Simulation summary

Task: estimate the PBEsol result for monoclinic Hf2N2NbV (Pm).
Answer: bulk modulus 224 GPa

Q: What does MACE-MPA-0 (machine-learned potential) give for tetragonal MgSr4Zn (P4/mmm)?
A: The bulk modulus is 18 GPa.